Computed values

1. BaSrAl4O8 [P1]: MACE-MPA-0 (machine-learned potential) cell volume per atom 15.0 Å^3/atom
2. Zn2STe [P3m1], +2% uniaxial strain along [11-20]: DFT (r2SCAN) cell volume per atom 24.2 Å^3/atom